When Cu on Zn's site next to Sn on Zn's site in wurtzite ZnO (space group P63mc) (charge +2, spin 1/2, about C1 symmetry, nucleus: Cu with 4 O at 1.89 to 2.30 Å, part of the defect and with the most spin) is calculated with DD-PBE0 on HSE06 geometries (remark: not checked against measurements), the ⁶³Cu quadrupole coupling constant C$_{Q}$ is 97.9 MHz.

We ran PBEsol on HSE06 geometries on gallium substituting for silicon complexed with interstitial copper in low quartz (silicon(IV) oxide) (charge -1, spin 1/2, about C1 symmetry, nucleus: Cu with 2 O at 1.96 to 2.29 Å and 1 Si at 2.34 Å, part of the defect and with the most spin) (remark: not checked against measurements; this charge is never the stable one) and found that its ⁶³Cu quadrupole coupling constant C$_{Q}$ is 29.3 MHz.